Ti6Nb2VZn3 (Cmmm), +1.2% biaxial strain in the (001) plane; HISS; density of states within about 0.4 eV of the Fermi level 0.831 states/eV per atom; energy relative to the unstrained cell 2.155 meV/atom; mean in-plane stress, positive in tension 1.690 GPa
ZrTiAl2 (P4/mmm); rMS-RPBEl; density of states within about 0.4 eV of the Fermi level 0.778 states/eV per atom
Co3RhSi8 (P422); r²SCAN; density of states within about 0.4 eV of the Fermi level 0.322 states/eV per atom; highest zone-centre vibration of the computed cell 424.5 cm⁻¹; energy of mixing from CoSi2 and RhSi2 in the I4/mcm structure 17.76 meV/atom
CrCu3Te4 (P-43m); MS-B86bl; density of states within about 0.4 eV of the Fermi level 0.479 states/eV per atom; spin polarisation near the Fermi level 25.52 %; largest spin moment on one atom 2.196 μB
L12 Pt3Ni; r²SCAN; density of states within about 0.4 eV of the Fermi level 1.204 states/eV per atom; spin polarisation near the Fermi level -40.49 %; highest zone-centre vibration of the computed cell 224.6 cm⁻¹; largest spin moment on one atom 1.052 μB
Ba3Pt3AlZn2In3 (Cm); r²SCAN+SOC; density of states within about 0.4 eV of the Fermi level 0.509 states/eV per atom
NbSSe (P3m1); LDA; density of states within about 0.4 eV of the Fermi level 0.732 states/eV per atom
Ti3Si3Mo2Ru4 (I4/mmm); r²SCAN+SOC; density of states within about 0.4 eV of the Fermi level 0.506 states/eV per atom; energy of mixing from Ti3MoRu2 and Si3MoRu2 in the P4/mmm structure -174.6 meV/atom